Simulation summary

r²SCAN run on Rb2PdH4 (No. 136) finished: band gap pressure coefficient = 13.3 meV/GPa, theoretical V(dE_g/dV) = -0.19 eV, theoretical logarithmic volume derivative of the minimum direct bandgap = -0.07 eV, bulk modulus B = 14.4 GPa
r2SCAN+rVV10 run on Sr2ZnSbAs (No. 36) finished: band gap pressure coefficient = 40.2 meV/GPa, theoretical V(dE_g/dV) = -1.75 eV, theoretical logarithmic volume derivative of the minimum direct bandgap = -1.75 eV, bulk modulus B = 43.6 GPa
r²SCAN run on SrCa2IrO5 (No. 71) finished: band gap pressure coefficient = -6.8 meV/GPa, theoretical V(dE_g/dV) = 0.94 eV, theoretical logarithmic volume derivative of the minimum direct bandgap = 0.76 eV, log-log slope of magnetic moment versus volume = 1.72, bulk modulus B = 138 GPa
r²SCAN run on Y3CuSnS7 (P63) finished: band gap pressure coefficient = 27.8 meV/GPa, theoretical V(dE_g/dV) = -1.76 eV, theoretical logarithmic volume derivative of the minimum direct bandgap = -1.77 eV, bulk modulus B = 63.2 GPa
r2SCAN+rVV10 run on Mo3Te4Se2 (No. 156) finished: band gap pressure coefficient = 47.1 meV/GPa, theoretical V(dE_g/dV) = -1.46 eV, theoretical logarithmic volume derivative of the minimum direct bandgap = -1.46 eV, bulk modulus B = 31.0 GPa
r²SCAN run on Ge3N4 (P31c) finished: band gap pressure coefficient = 58.0 meV/GPa, theoretical V(dE_g/dV) = -10.8 eV, theoretical logarithmic volume derivative of the minimum direct bandgap = -10.7 eV, bulk modulus B = 186 GPa; vs expt.: bulk modulus 178 GPa (α)
r2SCAN+rVV10 run on C4H6O2N2 (P21/c) finished: band gap pressure coefficient = -64.1 meV/GPa, theoretical V(dE_g/dV) = 1.29 eV, theoretical logarithmic volume derivative of the minimum direct bandgap = 1.15 eV, bulk modulus B = 20.1 GPa
r2SCAN+U run on CrHfVO6 (No. 102) finished: band gap pressure coefficient = -15.9 meV/GPa, theoretical V(dE_g/dV) = 3.52 eV, theoretical logarithmic volume derivative of the minimum direct bandgap = 3.19 eV, log-log slope of magnetic moment versus volume = 0.18, bulk modulus B = 221 GPa